Calculated properties

HSE06 hybrid DFT gives ZnBe2Te3 (Imm2, orthorhombic) a calculated electronic band gap of 2.64 eV. HSEsol predicts that Ga7Al8PbSb16 (P1, triclinic) has a calculated electronic band gap of 0.00 eV. HSE06 hybrid DFT predicts that melilite-type Ba2ZnGe2O7 has a calculated electronic band gap of 5.06 eV. an optimally tuned hybrid with spin-orbit coupling predicts that Cu3TaTe4 (P-43m) has a calculated electronic band gap of 1.75 eV. HSE06 hybrid DFT gives RbCuTe3 (P21/c, monoclinic) a calculated electronic band gap of 1.32 eV. r2SCANh predicts that ordered Ga0.75Al0.25P (P-43m, cubic) has a calculated electronic band gap of 2.36 eV. GW (G0W0@r2SCAN) predicts that Sr3In2O6 (I4/mmm, tetragonal) (start: r²SCAN) has a calculated electronic band gap of 2.75 eV. In the lab, Al2O3 (R-3c) shows a band gap of 8.7 eV (α, single crystal). HSE06 hybrid DFT gives α-alumina (R-3c, rhombohedral) a calculated electronic band gap of 8.14 eV.